Computed values

crystal & space group & functional & remark & energy of formation [eV/atom] \\
\hline
GeO₈Si₃ & P1 & GGA-PBEsol & - & -2.51 \\
ZrWC2 & P-6m2 & GGA-PBE & doubtful: it includes the strain energy of another functional's geometry & -0.14 \\